Calculated properties

r2SCAN on HSE06 geometries run on BN (F-43m), C on N's site next to interstitial H, charge -1, spin 1/2, about Cs symmetry, nucleus: C with 4 B at 1.52 to 1.56 Å, part of the defect, 1.52 Å from the atom with the most spin (remark: this charge is never the stable one; in a test radical the isotropic part was over 25% off the all-electron value) finished: A_iso(¹³C) = -12.0 MHz, b(¹³C) (where A∥ = a + 2b) = 3.03 MHz
HSE06 hybrid DFT run on C (Fd-3m, no. 227), (Be(C) + O(C)) complex, charge +1, spin 1/2, about Cs symmetry, nucleus: C with 4 C at 1.53 to 1.55 Å, 2.42 Å from the atom with the most spin finished: A_iso(¹³C) = 15.7 MHz, b(¹³C) (where A∥ = a + 2b) = 5.02 MHz, local spin population from Voronoi analysis = 0.035 electrons, local s-channel spin population (PAW-sphere projection) = 0.003 electrons, p-orbital spin population in the atom's PAW sphere = 0.026 electrons
DD-PBE0 on HSE06 geometries run on 3C-SiC (F-43m), Mo on Si's site, 3C polytype, charge 0, spin 1, about Td symmetry, nucleus: C with 3 Si at 1.87 Å and 1 Mo at 2.03 Å, 2.03 Å from the atom with the most spin, mean of 4 alike finished: A_iso(¹³C) = -12.7 MHz, b(¹³C) (where A∥ = a + 2b) = -0.31 MHz, local spin population from Voronoi analysis = 0.036 electrons
HSE06 hybrid DFT run on alpha-quartz SiO2 (P3221, no. 154), (C(O) + Zr(Si)) complex, charge +1, spin 1/2, about C1 symmetry, nucleus: C with 1 O at 1.35 Å, 1 Si at 1.82 Å and 1 Zr at 2.13 Å, part of the defect and with the most spin (remark: a lower, rearranged state exists) finished: A_iso(¹³C) = 68.2 MHz, b(¹³C) (where A∥ = a + 2b) = 54.3 MHz, local spin population from Voronoi analysis = 0.632 electrons, local s-channel spin population (PAW-sphere projection) = 0.020 electrons, p-orbital spin population in the atom's PAW sphere = 0.291 electrons